Compound & Symmetry & Case & Theory & Remark & Result & measured \\
\hline
yttrium fluorosulfide (YSF) & P$\bar{6}$m2, no. 187 & - & r2SCAN & - & average ε$_∞$ 5.269; isotropically averaged refractive index n(λ → ∞) 2.295; refractive index difference n$_e$ − n$_o$ 0.025 & - \\
Pb2Cd2SeTe3 & Pm & - & r2SCAN & doubtful & average ε$_∞$ 9.553; isotropically averaged refractive index n(λ → ∞) 3.091 & - \\
barium peroxide (BaO$_2$) & Cmcm, no. 63 & - & PBEsol & - & average ε$_∞$ 3.173; isotropically averaged refractive index n(λ → ∞) 1.781 & BaO2 (I4/mmm): refractive index 1.85 (at 589 nm, greatest principal value) \\
ordered Mg$_{0.2}$Cd$_{0.4}$Zn$_{0.4}$Se & Imm2, no. 44 & - & PBEsol & doubtful & average ε$_∞$ 6.976; isotropically averaged refractive index n(λ → ∞) 2.641 & - \\
Rb$_2$AuCl & Fm$\bar{3}$m, no. 225 & - & EV93 & - & average ε$_∞$ 3.189; isotropically averaged refractive index n(λ → ∞) 1.786; refractive index difference n$_e$ − n$_o$ 0.000 & - \\
Ba$_5$SrSe$_2$Te$_4$ & C2/m, no. 12 & - & PBEsol & - & average ε$_∞$ 6.031; isotropically averaged refractive index n(λ → ∞) 2.456 & - \\
strontium titanate (SrTiO$_3$) & Imma, no. 74 & - & PBEsol & - & average ε$_∞$ 6.323; isotropically averaged refractive index n(λ → ∞) 2.514 & SrTiO3 (Pm-3m): electronic permittivity 6.1 (refractive index squared); SrTiO3 (cubic, Pm-3m): refractive index 2.41 (298 K) \\
La2Al2Se3S & Pm & - & r2SCAN & - & average ε$_∞$ 11.48; isotropically averaged refractive index n(λ → ∞) 3.388 & - \\
Zn$_3$InAlSe$_6$ & R3, no. 146 & - & r2SCAN+D4 & - & average ε$_∞$ 6.187; isotropically averaged refractive index n(λ → ∞) 2.487 & - \\
Cd$_2$Mg$_3$ZnO$_6$ & P1, no. 1 & - & PBEsol & doubtful & average ε$_∞$ 4.325; isotropically averaged refractive index n(λ → ∞) 2.080 & - \\
monoclinic Cu$_2$SiS$_3$ & - & +3.6% uniaxial strain along [001] & r2SCAN & doubtful & average ε$_∞$ 8.221; isotropically averaged refractive index n(λ → ∞) 2.867 & - \\
Cs$_6$OTeS & P3m1, no. 156 & - & r2SCAN & - & average ε$_∞$ 3.940; isotropically averaged refractive index n(λ → ∞) 1.985; refractive index difference n$_e$ − n$_o$ 0.008 & - \\
ordered AgMg$_{0.5}$Hg$_{0.5}$F$_3$ & R3, no. 146 & on the lattice of Na2MgHgF6 & PBEsol & doubtful & average ε$_∞$ 3.304; isotropically averaged refractive index n(λ → ∞) 1.818 & - \\
Ba$_2$SrLu$_4$O$_9$ & R3, no. 146 & - & r2SCAN & - & average ε$_∞$ 3.925; isotropically averaged refractive index n(λ → ∞) 1.981; refractive index difference n$_e$ − n$_o$ 0.024 & - \\
MgCdTe2 & Cm & - & PBEsol & - & average ε$_∞$ 6.939; isotropically averaged refractive index n(λ → ∞) 2.634 & - \\
NaAg3ZrSe4 & P-43m & +1% biaxial strain in the (111) plane & r2SCAN+D3(BJ)-ATM & - & average ε$_∞$ 5.200; isotropically averaged refractive index n(λ → ∞) 2.280 & - \\
Cs3KAu2AsP & Pm & -2% biaxial strain in the (001) plane & r2SCAN & doubtful & average ε$_∞$ 6.338; isotropically averaged refractive index n(λ → ∞) 2.518 & - \\
ordered CsAcSe$_{0.5}$S$_{1.5}$ & Pm, no. 6 & - & r2SCAN & - & average ε$_∞$ 4.199; isotropically averaged refractive index n(λ → ∞) 2.049 & - \\
SrZn$_2$Cl$_2$F$_4$ & Cm, no. 8 & - & PBEsol & - & average ε$_∞$ 2.803; isotropically averaged refractive index n(λ → ∞) 1.674 & - \\
Ba$_2$ZnO$_2$BrCl & Cm, no. 8 & - & PBEsol & - & average ε$_∞$ 3.758; isotropically averaged refractive index n(λ → ∞) 1.938 & - \\
ordered K$_{0.25}$Na$_{0.25}$Li$_{0.5}$BeSb & C2/m, no. 12 & - & PBEsol & doubtful & average ε$_∞$ 10.32; isotropically averaged refractive index n(λ → ∞) 3.212 & - \\
Cd$_2$Si$_2$P$_3$Bi & C2, no. 5 & - & r2SCAN & doubtful & average ε$_∞$ 12.26; isotropically averaged refractive index n(λ → ∞) 3.501 & - \\
Na$_2$S$_2$O$_5$ & P2$_1$/m, no. 11 & - & PBEsol & - & average ε$_∞$ 2.640; isotropically averaged refractive index n(λ → ∞) 1.625 & - \\
cesium calcium iodide (CsCaI$_3$) & Cmcm, no. 63 & on the lattice of CsPbI3 & SG4 & - & average ε$_∞$ 3.446; isotropically averaged refractive index n(λ → ∞) 1.856 & - \\